Within r2SCAN+D4, BiSb (bismuth antimonide) (space group R3m) (orbitals: Bi Sb) is found to have a proportion of bismuth p states at the bottom of the conduction band of a free-standing single layer of 44 %, a monolayer CBM Sb(s) fraction of 3 % and a proportion of antimony p states at the bottom of the conduction band of a free-standing single layer of 44 %.
Bi3Sb (space group Pnma) (orbitals: Bi Sb) was studied in r2SCAN+D4, where its proportion of bismuth p states at the bottom of the conduction band of a free-standing single layer equals 87 %, its monolayer CBM Sb(s) fraction equals 4 % and its proportion of antimony p states at the bottom of the conduction band of a free-standing single layer equals 1 %.